Computed values

Task: estimate the r2SCAN result for Pa3Tc2RhSn3 [#189].
Answer: Fermi velocity 2.58 10⁵ m/s

Q: What does r2SCAN give for PaOs2 [Cmc21]?
A: The Fermi velocity is 2.80 10⁵ m/s.

Q: What does r2SCAN give for La5Rh3 [P4/ncc]?
A: The Fermi velocity is 2.09 10⁵ m/s.

Task: estimate the r2SCAN result for Y2Co3Al9 [Cmcm].
Answer: Fermi velocity 3.41 10⁵ m/s